Formula, System, Theory, Remark, Density of atomic contacts across the interface between film-side Zr and electrode-side Si [per nm²], Minimum distance between Zr in the film and Si in the electrode [Å], Average length of interfacial contacts between Zr atoms of the film and Si atoms of the electrode [Å], Density of atomic contacts across the interface between film-side Zr and electrode-side W [per nm²], Minimum distance between Zr in the film and W in the electrode [Å], Average length of interfacial contacts between Zr atoms of the film and W atoms of the electrode [Å]
Pca2_1 ZrO2(001) ferroelectric capacitor with WSi2(110) top and bottom electrodes in short circuit, "8 cation planes thick, tetragonal WSi2 strained to fit the film, abrupt single-domain model, polarization counted from cubic fluorite, at the interface that the polarization points away from", r²SCAN+rVV10, not checked against measurements; the electrode is strained by up to 7.2%, 6.3, 2.92, 3.26, 7.5, 3.41, 3.61